Simulation summary

* Ag2VF6 (P21/c): r²SCAN+U mean electron mass 19.00 m_e